{"compound": "aluminium arsenide", "space_group": "No. 186", "method": "r²SCAN+rVV10", "mass density [g/cm3]": 3.72, "energy above the convex hull of competing phases [meV/atom]": -605, "atomisation energy per atom [eV per atom]": 4.01, "lab value": "AlAs (F-43m): density 3.73 g/cm³ (300 K); AlAs (zincblende, F-43m): cohesive energy 774 kJ/mol (heat of atomization at 298 K, from thermochemical data)"}
{"compound": "Hf₄Pb₂C₃", "space_group": "No. 187", "system": "NSP calculation", "method": "DFT (r2SCAN)", "mass density [g/cm3]": 12.54, "atomisation energy per atom [eV per atom]": 6.80, "DOS(E_F) [per eV per atom]": 0.239}